Compound, Functional, Remark, "Adatom binding energy at the foot of the step, relative to the free atom (negative if bound) [eV]"
a single Mo adatom at a close-packed step of Au(100), PBEsol, "the same calculation in r2SCAN+rVV10 missed its lab check on metal adatoms; the adatom is metastable, as it's lower once it enters or rearranges the surface", -4.006